Computed values

* trigonal AlLaPb2 [P-3m1]: DFT-LDA calculated electronic band gap 0.00 eV
* hexagonal CoIr [P-6m2], (11-20) slab, 5.3-Å-thick slab: HSE calculated electronic band gap 0.00 eV